Computed values

We ran r2SCAN+rVV10 on a metal–ferroelectric–metal stack (P4mm PbZr₀.₅Ti₀.₅O₃ (001) film, IrAl (001) electrodes with Ir termination, short-circuited) (16 cation planes thick, ending in (Zr,Ti)O2 below and PbO above, ordered alloy, CsCl-type IrAl strained to fit the film, abrupt single-domain model, at the bottom electrode) (remark: this method missed its lab check; the electrode is strained by up to 5.7%; sensitive to the k-mesh; carriers spilled into the film in r2SCAN+rVV10, so barriers and fields reflect a pinned band edge, not the interface; includes any change in the interface's bonding) and found that its ΔφBn on switching P from pointing toward the electrode to pointing away from it is 1.51 eV and its eff. screening length is 0.087 Å.